According to r2SCAN+rVV10, InTeI (2L) (remark: this method failed a lab check: normal stiffness) has a normal stiffness of 27.7 GPa/nm. According to r2SCAN+rVV10, TiSe2 (2L) has a normal stiffness of 66.4 GPa/nm, a shear stiffness of 22.3 GPa/nm and a gap between the layers' outermost nuclei of 3.06 Å.